Simulation summary

| Formula | System | Functional | Remark | dTS(H–F) of the bond formed in the reaction [Å] | dTS(W–H) of the bond formed in the reaction [Å] | H-H separation in the transition state, bond broken in the reaction [Å] | dTS(W–F) of the bond cleaved in the reaction [Å] | Lower limit of the transition-state imaginary frequency [cm-1] | ZPE correction to ETS (reference: separated reactants) [eV] |
|---|---|---|---|---|---|---|---|---|---|
| methyl-terminated amorphous SiO2 (model SiOCH, 2.8 Si-CH3 nm⁻² and 1.4 OH nm⁻²) with WF6 chemisorbed via O-H* + WF6 → O-WF5* + HF | reaction WF5* + H2 → WHF4* + HF, lateral cell area: 1.45 nm² | r2SCAN+rVV10 | one patch of a glass that a learned potential made; the slab may have a lower form | 1.14 | 1.86 | 1.01 | 2.20 | 581 | 0.14 |